First-principles data

1. monoclinic Li3Gd(BO3)2 in P21/c: r²SCAN mean Bader basin volume (Li) 3.0 Å³, mean Bader basin volume (Gd) 14.1 Å³, mean Bader basin volume (B) 1.6 Å³, mean Bader basin volume (O) 16.5 Å³
2. tetragonal lutetium cobalt boride Lu4CoB13 in P4/mnc: r²SCAN mean Bader basin volume (Lu) 11.8 Å³, mean Bader basin volume (Co) 10.1 Å³, mean Bader basin volume (B) 9.0 Å³
3. ScTi2Al5 in I4/mmm: r²SCAN mean Bader basin volume (Sc) 11.5 Å³, mean Bader basin volume (Ti) 12.9 Å³, mean Bader basin volume (Al) 19.1 Å³
4. tetragonal Y2PdZn4Ga3 intermetallic in P-4m2: r²SCAN mean Bader basin volume (Y) 16.6 Å³, mean Bader basin volume (Pd) 21.4 Å³, mean Bader basin volume (Zn) 16.6 Å³, mean Bader basin volume (Ga) 19.5 Å³
5. Sr2Rh2Zn15 in R-3m: r²SCAN mean Bader basin volume (Sr) 18.2 Å³, mean Bader basin volume (Rh) 18.7 Å³, mean Bader basin volume (Zn) 15.7 Å³
6. monoclinic calcium zinc germanide CaZnGe2 in P21/m: r²SCAN mean Bader basin volume (Ca) 14.7 Å³, mean Bader basin volume (Zn) 17.0 Å³, mean Bader basin volume (Ge) 25.4 Å³
7. monoclinic zirconium palladium phosphide Zr3Pd4P4 in Pm: r²SCAN mean Bader basin volume (Zr) 13.3 Å³, mean Bader basin volume (Pd) 17.5 Å³, mean Bader basin volume (P) 19.0 Å³
8. monoclinic potassium cadmium gold sulfide KCdAuS2 in P2/c: r2SCAN+rVV10 mean Bader basin volume (K) 21.4 Å³, mean Bader basin volume (Cd) 17.7 Å³, mean Bader basin volume (Au) 27.1 Å³, mean Bader basin volume (S) 30.1 Å³
9. tetragonal Y2Pd2B2CN in P4mm: r²SCAN mean Bader basin volume (Y) 13.8 Å³, mean Bader basin volume (Pd) 16.4 Å³, mean Bader basin volume (B) 5.9 Å³, mean Bader basin volume (C) 18.1 Å³, mean Bader basin volume (N) 15.8 Å³
10. orthorhombic lanthanum zinc germanide La3ZnGe3 in Imm2: r²SCAN mean Bader basin volume (La) 25.5 Å³, mean Bader basin volume (Zn) 19.5 Å³, mean Bader basin volume (Ge) 27.4 Å³
11. rhombohedral nickel manganese sulfide NiMnS3 in R-3: r²SCAN mean Bader basin volume (Ni) 10.1 Å³, mean Bader basin volume (Mn) 9.0 Å³, mean Bader basin volume (S) 20.0 Å³
12. tetragonal scandium platinum arsenide Sc5Pt2As in I4/mcm: r²SCAN mean Bader basin volume (Sc) 12.7 Å³, mean Bader basin volume (Pt) 30.4 Å³, mean Bader basin volume (As) 33.6 Å³
13. cubic V6PdPt intermetallic in Pm-3: r²SCAN mean Bader basin volume (V) 11.2 Å³, mean Bader basin volume (Pd) 20.2 Å³, mean Bader basin volume (Pt) 22.6 Å³
14. hexagonal dysprosium rhodium silicide DyRh3Si2 in P6/mmm: r²SCAN mean Bader basin volume (Dy) 16.2 Å³, mean Bader basin volume (Rh) 18.5 Å³, mean Bader basin volume (Si) 11.6 Å³
15. CaCu5-type YCu5: r²SCAN mean Bader basin volume (Y) 15.2 Å³, mean Bader basin volume (Cu) 14.4 Å³
16. trigonal Ba3Au4Zn2Al2 intermetallic in P-3m1: r²SCAN mean Bader basin volume (Ba) 28.1 Å³, mean Bader basin volume (Au) 36.0 Å³, mean Bader basin volume (Zn) 21.4 Å³, mean Bader basin volume (Al) 13.4 Å³